DFT results

- aluminum interstitial in amorphous SiO2, EF at midgap: DFT (r2SCAN) (remark: not checked against measurements; a learned potential made the glass) most stable charge state 1 e